DFT (r2SCAN) run on Zn4SSe2Te [P3m1, trigonal], +0.8% equibiaxial strain in (0001) finished: atomic volume = 23.6 Å3/atom
DFT (PBEsol) run on IrCuAl4 [P4/mmm] finished: atomic volume = 16.5 Å3/atom